| Crystal | Case | Functional | Remark | F 1s BE (vs. E_vac of the adsorbate-free surface, one-point calibration to experiment) [eV] |
|---|---|---|---|---|
| hydroxylated anatase TiO2(001), with 4.7 terminal OH per nm² | F atom (in F3Ti; bonded to Ti; one of 3 alike) of the adsorbed product of the step O-H* + TiF4 → O-TiF3* + HF, coverage 0.78 per nm² | HSE06 ΔSCF on r2SCAN+rVV10 geometries | its lab check passed, but had no case like this; the real surface's full reconstruction is left out; the product may have lower forms | 690.06 |
| fluorinated monoclinic HfO2(-111), with 18.3 F per nm² | surface F atom (bonded to Hf, and to Hf of the adsorbate; level with the adsorbate-free surface's top heavy atom; one of 2 alike) beside intact adsorbed HfI4, coverage 0.76 per nm² | HSE06 ΔSCF on r2SCAN+rVV10 geometries | its lab check passed, but had no case like this; the surface is metastable, as it has a lower form; at best metastable, as a reacted form is lower; a bond of the surface opens | 692.06 |